With MACE-MPA-0 (machine-learned potential), we obtain for Hf3Zr2Mn in Cmmm, No. 65 a heat of formation of -0.02 eV/atom.
With HSE06 hybrid DFT, we obtain for Y3Sc2InN6 in C2/m a calculated lowest direct band-gap energy E_dir of 1.711 eV and a directionally averaged hole effective mass (harmonic mean) of 0.466 m0.
With DFT-LDA, we obtain for S at the N position (S_N) in Ti4ZnInN2 in P-6m2, No. 187 (1 in every 8 substituted) a DOS within ~0.4 eV of EF of 0.518 states/eV per atom.
Calculations on Sc6Fe3Zn3B2C in C2/m, No. 12 with PBEsol+SOC yield a DOS within ~0.4 eV of EF of 0.687 states/eV per atom, a largest local spin magnetic moment μ_spin of 0.615 μB and a maximum absolute m_orb over all atomic sites of 0.011 μB.
Calculations on a (100)-oriented surface of rhodium(III) oxide(II) (10.8 Å thick) with HSE06 hybrid DFT yield a surface energy σ of 1.42 J m-2.
With r2SCAN meta-GGA, we obtain for Be2CdSe3 in Fdd2, No. 43 a heat of formation of -0.83 eV/atom.
Calculations on RuIr2Co2 in P-3m1 with PBEsol+SOC yield a DOS within ~0.2 eV of EF of 0.933 states/eV per atom, a largest local spin magnetic moment μ_spin of 1.615 μB and a maximum absolute m_orb over all atomic sites of 0.072 μB.
With r2SCAN meta-GGA, we obtain for the (110) surface of AgCd in Pm-3m (14.1 Å film) a surface energy σ of 0.78 J m-2.
With SOGGA, we obtain for a neutral vacancy on the P sublattice (V_P) (next to 1 Ga and 3 In) in In5GaP6 in C222, No. 21 (24-atom host supercell) (remark: doubtful) a net spin magnetization integrated over the cell of 0.341 μB and a largest local spin magnetic moment μ_spin of 0.048 μB.
With DFT (PBEsol), we obtain for Pb at the P position (Pb_P) (4-fold site) in magnesium tetraphosphide (MgP4) in P-1, No. 2 (1 in every 24 substituted) a calculated HOMO-LUMO gap of 0.000 eV.
Calculations on neutral Ga on the Sb site (Ga_Sb) (site 3 of 4) in InGa4AlSb6 in Cm, No. 8 (36-atom host supercell, chemical potentials taken from the elemental phases) with rev-vdW-DF2 (remark: doubtful: it includes the strain energy of another functional's geometry) yield an energy of formation of 0.83 eV.
Calculations on a (010)-oriented film of Bi2InSbTe6 (~10 Å thick, indexed on the ordered crystal's axes, outermost Sb replaced by Ga) with HISS yield a work function of 4.39 eV.